When an ordered monolayer of C6H6O (R-OH → RO* + H*, R = phenyl, H* on a surface anion) on clean (-111) surface of monoclinic ZrO2 (2.25 molecules per nm², 1 per cell) is calculated with rev-vdW-DF2 (remark: this kind of calculation missed its lab check; such tilts were far too large), the tilt of the tails from the surface normal is 62 degrees. We ran rev-vdW-DF2 on an ordered monolayer of the phosphonic acid C6H7O3P (R-PO(OH)2 → RPO3H* + H*, R = phenyl, H* on a surface anion) on clean β-Ga2O3(010) slab (1.46 molecules per nm², 1 per cell) (remark: this kind of calculation missed its lab check; such tilts were far too large; protons moved, so the layer isn't quite the equation's product) and found that its tilt of the tails from the surface normal is 80 degrees. When an ordered monolayer of the amine C18H39N (R-NH2 → RNH2*, R = octadecyl) on bare Rh(111) (5.36 molecules per nm², 1 per cell) is calculated with rev-vdW-DF2 (remark: this kind of calculation missed its lab check; such tilts were far too large), the tilt of the tails from the surface normal is 3 degrees. When an ordered monolayer of the phosphonic acid C11H25O4P (R-PO(OH)2 → RPO3H* + ½ H2, R = 11-hydroxyundecyl) on bare (100)-oriented TiN surface (3.74 molecules per nm², 1 per cell) is calculated with rev-vdW-DF2 (remark: this kind of calculation missed its lab check; such tilts were far too large), the tilt of the tails from the surface normal is 50 degrees. We ran rev-vdW-DF2 on an ordered monolayer of the sulfonic acid C10H5F17O3S (R-SO3H → RSO3* + H*, R = 1H,1H,2H,2H-perfluorodecyl, H* on a surface anion) on bare MgO(100) (2.84 molecules per nm², 1 per cell) (remark: this kind of calculation missed its lab check; such tilts were far too large) and found that its tilt of the tails from the surface normal is 39 degrees.